First-principles data

1. Pd4Pt2Ge3 (space group Amm2): LDA (remark: doubtful: it includes the strain energy of another functional's geometry) energy of mixing from Pt2Ge and Pd2Ge in the P-62m structure -28.12 meV/atom